DFT results

Si3Ge (space group P-4m2) with 12.5% of the Ge atoms replaced by Bi (1.5×10²¹ cm⁻³), ordered alloy, periodic array of neutral dopants, at the undoped r2SCAN lattice, no spin-orbit coupling / HSE06 on r2SCAN geometries (remark: not checked against measurements) / number of conduction electrons per impurity atom 1 / computed band gap of the pristine host 0.905 eV
InGaZnO4 (R3m) with Ta on 25% of the Ga sites (3.1×10²¹ cm⁻³), crystal with Ga and Zn in separate layers, periodic array of neutral dopants, at the undoped r2SCAN lattice, no spin-orbit coupling / HSE06 on r2SCAN geometries (remark: not checked against measurements; one dopant per cell can't show mixed charge states; dopant states pin the Fermi level, so the carrier count is an estimate) / number of conduction electrons per impurity atom 1.46
Zn-site-doped InGaZnO4 (R3m, Ti/(Ti + Zn) = 6.25 at.%, N_Ti = 7.7×10²⁰ cm⁻³), crystal with Ga and Zn in separate layers, periodic array of neutral dopants, at the undoped r2SCAN lattice, no spin-orbit coupling / LAK on r2SCAN geometries (remark: not checked against measurements) / number of conduction electrons per impurity atom 2
Hf-doped β-Ga2O3 (C2/m, 2.5% of Ga sites substituted, 9.5×10²⁰ cm⁻³), periodic array of neutral dopants, site beside 6 O, at the undoped r2SCAN lattice, no spin-orbit coupling / TASK on r2SCAN geometries (remark: not checked against measurements) / number of conduction electrons per impurity atom 1